Calculated properties

Within DFT-PBEsol, M'-type DyTaO$_{4}$ (under biaxial strain of +2% in the (010) plane) is found to have a maximum first-shell Dy–neighbour separation r$_{max}$ of 2.485 Å and a lattice strain Δd/d$_{0}$ of the (010) planes of -1.859 %.